Calculated properties

ωB97X-D3(BJ) gives gaseous Ge(NMe2)⁺ (singlet, cation of: (dimethylamido)germanium) a zero-point energy of 2.247 eV.

ωB97X-D3(BJ) gives gaseous GeMe3(NEtMe) (name: (ethylmethylamino)trimethylgermane) a zero-point energy of 6.032 eV.

ωB97X-D3(BJ) gives gaseous WO2I (name: iododioxotungsten) a zero-point energy of 0.178 eV.

ωB97X-D3(BJ) gives gaseous YH⁺ (doublet, cation of: yttrium monohydride) a zero-point energy of 0.105 eV and a harmonic wavenumber of 1701 cm-1.

ωB97X-D3(BJ) predicts that gaseous HfCl3(NMe2)⁻ (doublet, anion of: trichloro(dimethylamido)hafnium) has a zero-point energy of 2.285 eV.

ωB97X-D3(BJ) predicts that gaseous Bi(OMe)2 (name: dimethoxobismuth) has a zero-point energy of 2.254 eV.

ωB97X-D3(BJ) predicts that gaseous ZrMeF3 (name: trifluoro(methyl)zirconium) has a zero-point energy of 1.103 eV, a lowest harmonic wavenumber of 65 cm-1 and a highest harmonic wavenumber of 3121 cm-1.

ωB97X-D3(BJ) predicts that gaseous Ta(NtBu)(NEt2)3⁻ (doublet, anion of: (tert-butylimido)tris(diethylamido)tantalum (TBTDET)) (remark: the ion is at best metastable) has a zero-point energy of 14.741 eV.